First-principles data

When the reaction SiH2I2* → SiH2I* + I* on Si-terminated C54-TiSi2(111) precovered with 10.3 Cl per nm² (1.36 nm² cell) is calculated with rev-vdW-DF2 (remark: this method missed its lab check on clean surfaces' barriers; the surface itself rearranges; the layer rearranges into a higher form than its reference, and a lower one may exist; an adsorbed state may be short-lived; the layer rearranges into a lower form than its reference; the layer has a lower arrangement that the search missed; the barrier may be too high, as the path starts above the reactants' lowest state; counts from the reactant's rearranged layer; the top may be too high, as its layer is in a higher form than the reactant's; may include a further rebuilding of the surface; no saddle was found on the path), the energy of the highest point on the proposed reaction path with respect to the isolated adsorbed products is 2.26 eV.
When O₃* → O₂* + O* on Rh(211) precovered with 5.6 Cl/nm² (1.07 nm² cell) is calculated with optB88-vdW//rev-vdW-DF2 (remark: the same calculation in rev-vdW-DF2 missed its lab check on clean surfaces' barriers; an adsorbed state may be short-lived; no saddle, as the path falls straight to the products; a reactant or product has no intact minimum), the energy of the highest point on the proposed reaction path with respect to the isolated adsorbed products is 1.30 eV.
When SiHCl₃(ads) → SiHCl₂(ads) + Cl(ads) on MoSi₂(112) (tetragonal, Si termination, Mo precoverage 19.4 nm⁻²) (1.24 nm² cell) is calculated with r2SCAN+rVV10//rev-vdW-DF2 (remark: the same calculation in rev-vdW-DF2 missed its lab check on clean surfaces' barriers; the surface itself rearranges; the layer rearranges into a lower form than its reference; a pose with a barely broken bond is lower; an adsorbed state may be short-lived; no saddle was found on the path; further bonds break past the saddle), the energy of the highest point on the proposed reaction path with respect to the isolated adsorbed products is 3.90 eV.